Computed values

## transition state of the gas-phase reaction Ru(C2H5)Cp(CO)2 + cyclo[OSiH2OSiH2OSiH2] → Ru(OSiH2OSiH2OSiH2CH2CH3)Cp(CO)2, singlet path; second reactant: a molecular model of a siloxane ring of three Si; surface modeled: silica
ωB97X-D3(BJ) results
distance between the Si and C atoms of the bond being made: 1.95 angstrom
Mayer bond index for the forming Si-C bond: 0.94

## reaction Al(N(CH3)2)(CH3)* → Al(N(CH3)2)* + CH3* on Mo(321)
harmonic transition-state theory on rev-vdW-DF2 results
remark: this method missed its lab check on barriers
log10 kf(200 °C) in s⁻¹: 11.0
log10 kf(300 °C) in s⁻¹: 11.2
log10 kf(400 °C) in s⁻¹: 11.3
common logarithm of the rate constant of the back reaction in s⁻¹ per site, at 300 °C and unit coverages: 5.6

## intermetallic CaMg2 (P6_3/mmc), cell and coordinates from the r²SCAN meta-GGA
LAK + Boltzmann transport with a constant mean free path results
remark: the same calculation in r2SCAN missed its lab check
nH(295 K) from the magnitude of the mean Hall coefficient: 1.72 ×10²² cm⁻³
μH/λ at 295 K (mean free path λ in nm): 2.06 cm²/Vs

## amorphous InGaZnO4 of low density (5.24 g/cm³), In atom (bonded to 6 O at 2.06 to 2.49 Å), defect-free, quenched sample 4
r2SCAN with semicore states results
remark: such values missed their lab check, which had only other elements; a learned potential made the glass
indium-115 quadrupolar coupling C_Q: 229 MHz

## (Zn, Ta) co-doped layered hexagonal GaN with 8.33% Zn and 4.17% Ta on the cation sites, layers held flat, cell and ions relaxed to zero stress, single Ga42Zn4Ta2N48 SQS cell
DFT (PBEsol) results
remark: not checked against measurements
energy difference from the wurtzite phase, E − E_wurtzite: 394.2 meV per formula unit

## a-InGaO (In:Ga = 1:1), In atom (neighbours O at 2.08, 2.18, 2.20, 2.31 and 2.34 Å; H at 1.81 Å; nearest metal Ga at 3.10 Å; 1.81 Å from the defect) at an O vacancy holding one H (charge +1; as H on metal; the missing O was bonded to 3 In; nearest metals In at 2.0 Å, In at 2.2 Å, In at 2.5 Å, Ga at 3.4 Å and In at 3.4 Å)
LAK on r2SCAN geometries results
remark: such values missed their lab check, which had only other elements; a learned potential made the glass
indium-115 quadrupolar coupling C_Q: -203 MHz
ηQ: 0.54

## adlayer of RuCp on Ru(10-11), 1.59 nm² surface supercell
rev-vdW-DF2 results
surface work function at 2.5 adsorbates/nm²: 4.18 eV
average net Bader charge on each adsorbate at 2.5 nm^-2: 0.01 e
surface work function at 3.2 adsorbates/nm²: 4.10 eV
average net Bader charge on each adsorbate at 3.2 nm^-2: -0.02 e
surface work function at 3.8 adsorbates/nm²: 4.00 eV
average net Bader charge on each adsorbate at 3.8 nm^-2: -0.04 e

## low quartz (SiO2), N–B complex (N_O–B_Si), charge +1, C1 symmetry, atom: the defect's N, with 1 O, 1 B and 1 Si as neighbours
r2SCAN meta-GGA results
on-site force constant along the stiffest axis (all other atoms fixed): 43.6 eV/Å²
middle eigenvalue of the on-site force-constant matrix with all other atoms held fixed: 33.6 eV/Å²
on-site IFC (softest axis, other atoms fixed): 9.62 eV/Å²

## α-Al2O3 (R-3c), P on O's site, net spin 1 μB at charge +4 and 0 μB at charge +3
HSE06 hybrid DFT results
remark: it has rearranged away from the named sites; an unsure charge correction; such values missed their lab check
E(q = +4, Req of q = +3) − E(q = +4, Req of q = +4): 1.66 eV
Huang–Rhys factor on the q = +4 potential energy surface, starting from the q = +3 structure: 31
effective phonon energy ħΩ in charge state +4, along the +4/+3 configuration coordinate: 46 meV
E(q = +3, Req of q = +4) − E(q = +3, Req of q = +3): 1.74 eV
Huang–Rhys factor on the q = +3 potential energy surface, starting from the q = +4 structure: 29
effective phonon energy ħΩ in charge state +3, along the +4/+3 configuration coordinate: 53 meV

## Ga–O bond cleavage in Ga(OH)2(H2O)-OGa(OH)2(H2O) (Ga2O3 cluster model) by HF2⁻ and NH4⁺ in aqueous solution, via initial addition of the incoming ligand to the metal, 1 M etchant as a preformed complex, 3 added explicit waters
LC-ωPBE-D3(BJ)/SMD//B3LYP-D4 results
remark: this method missed its lab check; includes the metal's uptake of water; the metal may hold too few waters; forms with a further bridge, which can be much lower, were left out
Gibbs free energy of the reactant complex relative to the separated reactants at 25 °C: -10.6 kJ mol⁻¹
ΔG‡(TS1) vs. separated reactants (Ga–F formation, 25 °C): 14.6 kJ mol⁻¹
G_rel of the 1st intermediate (intact bond, new metal-bound group other than H2O, T = 25 °C, referenced to separated reactants): -14.2 kJ mol⁻¹
relative free energy of TS2 at 25 °C (Ga-F bond formation, separated reactants taken as zero): 4.6 kJ mol⁻¹
relative free energy of the bond-intact second intermediate bearing a new non-aqua ligand on the metal (25 °C, sum of isolated reactants set to zero): -34.3 kJ mol⁻¹
free energy of the third transition state (Ga-O bond breaking) with respect to the isolated reactants at 25 °C: -8.2 kJ mol⁻¹

## 4H-SiC (P6_3mc), N–B complex (N_C–B_C), 4H polytype, charge +1, spin 1/2, on the hexagonal site of C and the quasi-cubic site of C, about C1 symmetry, nucleus: C with 4 Si at 1.89 to 1.91 Å, 3.07 Å from the atom with the most spin
r2SCAN on HSE06 geometries results
remark: in a test radical the isotropic part was over 25% off the all-electron value
¹³C isotropic hyperfine parameter a_iso: 22.1 MHz
¹³C anisotropic hyperfine parameter b (A∥ = a + 2b): 10.9 MHz

## Al,Sc-codoped polar orthorhombic (Pca2_1) HfO2 with Al on 3.12% and Sc on 3.12% of the cation sites and compensating vacancies on 1.56% of the O sites, zero pressure, single Hf30AlScO63 SQS realization, uniform (no nucleation or domain walls) switching through the tetragonal phase
r2SCAN+rVV10 results
remark: this method missed its lab check; real films switch at far lower fields
forward intrinsic coercive field (maximum-slope estimate from the switching path): 16.4 MV/cm
backward-switching intrinsic Ec, from the steepest gradient of the energy–polarization path: 12.9 MV/cm

## non-crystalline SiO2 on top of a single MoS2 monolayer, mean line of the regular Si atoms inside the amorphous SiO2 in a stack
PBEsol on HSE06+D3(BJ) geometries results
remark: one small model of the interface; the frozen core made Si's shifts 12% too large in test molecules
SD of the initial-state Si 2p CLS over atomic sites: 0.13 eV

## an isolated pair of neutral Ge and Ag atoms, lowest electronic state found, classical scattering by the repulsive part of the potential, Ag striking Ge at rest, by laboratory energy
scalar-relativistic r2SCAN results
remark: not checked against measurements
nuclear stopping cross section at 249 eV: 526 eV Å²
nuclear stopping cross section at 746 eV: 1030 eV Å²
nuclear stopping cross section at 2485 eV: 1860 eV Å²
nuclear stopping cross section at 7456 eV: 2960 eV Å²

## wurtzite Al0.67Sc0.33N containing 8.33 at.% gadolinium relative to total cations, no applied stress, one quasirandom Al28Sc16Gd4N48 supercell, single-domain homogeneous reversal by way of the h-BN-type structure
r2SCAN+rVV10 results
remark: 4f levels left out
V/N_cation at the transition state: 23.20 Å³
c/a ratio at the transition state: 1.262
theoretical E_gap (at the transition state): 1.5 eV

## surface reaction CH2CHCHCH* + O* ⟶ CH2CHCHC* + OH* on the Rh(111) slab
harmonic transition-state theory on RPBE//rev-vdW-DF2 results
log10 of the forward rate constant in s⁻¹ at 200 °C, per site at unit coverages: 0.5
log10 of the forward rate constant in s⁻¹ at 300 °C, per site at unit coverages: 2.8
log10 of the forward rate constant in s⁻¹ at 400 °C, per site at unit coverages: 4.4
common logarithm of the rate constant of the back reaction in s⁻¹ per site, at 300 °C and unit coverages: 3.8